DFT results

Ta2NbSi3C6 (P3m1); r2SCAN; lattice constant a 3.212 Å; lattice constant c 16.39 Å
VPt4S3Se7 (Cm, No. 8), Bi substituting for Pt (Bi_Pt) (site 4 of 4), 25% Bi-doped; rVV10; lattice constant a 22.61 Å; lattice constant b 3.746 Å; lattice constant c 8.529 Å; mean distance from the doped site to its 6 nearest neighbours 2.881 Å; change in volume per atom 6.636 %